HSE gives the gallium 2p3/2 core state in indium gallium zinc oxide (ZnInGaO4) (Cmcm) a core-electron binding energy (CEBE) measured from the VB top of 1112.13 eV.
HSE predicts that the O 1s core level of BiO2 (C2/c) has a core-electron binding energy (CEBE) measured from the VB top of 526.39 eV.
HSE gives the Ga 2p3/2 core level of wolframite-type GaTaO4 (P2/c) a core-electron binding energy (CEBE) measured from the VB top of 1111.71 eV.
r²SCAN predicts that the Zn 2p core level of stannite Cu2ZnGeSe4 (I-42m) (reference: zinc, in space group 194) has a core-electron binding energy (CEBE) measured from the VB top of 1021.96 eV, a XPS chemical shift of 0.16 eV, an initial-state shift of -0.58 eV and a final-state relaxation component of ΔBE of 0.74 eV.
r²SCAN gives the O 1s core level of HfZrO4 (Cmmm) (reference: IrO2, in space group 136) a core-electron binding energy (CEBE) measured from the VB top of 528.05 eV, a XPS chemical shift of -1.95 eV, an initial-state shift of -3.56 eV and a final-state relaxation component of ΔBE of 1.62 eV.
r²SCAN predicts that the sulfur 2p core state in Ge4SeS3 (P-1) (reference: 2H-TaS2, in space group 194) has a core-electron binding energy (CEBE) measured from the VB top of 161.49 eV, a XPS chemical shift of 0.68 eV, an initial-state shift of 0.58 eV and a final-state relaxation component of ΔBE of 0.10 eV.
r²SCAN predicts that the oxygen 1s core state in massicot (lead(II) oxide) (reference: IrO2, in space group 136) has a core-electron binding energy (CEBE) measured from the VB top of 527.68 eV, a XPS chemical shift of -2.32 eV, an initial-state shift of -2.92 eV and a final-state relaxation component of ΔBE of 0.59 eV.
HSE predicts that the oxygen 1s core state in Ba4HfO6 (barium hafnium oxide) (R-3c) has a core-electron binding energy (CEBE) measured from the VB top of 526.03 eV.